HfZrBr4Cl4 (space group P2); LDA (remark: doubtful); m_e* 3.93 m_e
TaCu3As2I2 (space group #35); PW91; m_e* 1.32 m_e
Cd4ZnTe5 (space group Cm), -0.5% biaxial strain in the (001) plane; PBEsol; m_e* 0.06 m_e
Li4SrSe2Br2 (space group P4/mmm), +1.5% uniaxial strain along [110], other dimensions held; PW91; m_e* 0.44 m_e
ZrSi3O8 (space group #42), +1.5% equibiaxial strain in (100); PBEsol; m_e* 0.81 m_e
TiHf2S6 (space group #12), +1% equibiaxial strain in (001); r2SCAN+D3(BJ) (remark: doubtful); m_e* 0.82 m_e
BiInCs2F6 (space group #225); LDA; m_e* 0.36 m_e
SnNaClBr2 (space group #123); LDA; m_e* 0.10 m_e
PdBeF6 (space group #148), -2.4% equibiaxial strain in (0001); PBE (remark: doubtful); m_e* 3.26 m_e
Zr2PbSrO6 (space group #25), +1.6% equibiaxial strain in (010); PBEsol (remark: doubtful); m_e* 1.31 m_e
8H-SiC (space group P63mc), -4.5% uniaxial strain along [0001], other dimensions held; PBEsol; m_e* 0.38 m_e [experiment: unstrained SiC (phase not stated): electron mass = 0.6 m_e]
GeTiO4 (space group #216), at the lattice parameters of GeSiO4; PBE (remark: doubtful); m_e* 3.66 m_e
2H-tungsten(IV) selenide, -0.5% equibiaxial strain in (0001); GLLB-SC; m_e* 0.45 m_e
WTeMo2O12 (space group #8), -0.5% equibiaxial strain in (001); optB88-vdW (remark: doubtful: the gap is so narrow that the bands may be inverted); m_e* 1.52 m_e
CsAsF6 (caesium hexafluoroarsenate) (space group #148); r2SCAN+rVV10+SOC; m_e* 0.85 m_e
ordered W0.5Mo0.5S2 (space group #187), -2.4% equibiaxial strain in (0001); LDA (VWN); m_e* 0.45 m_e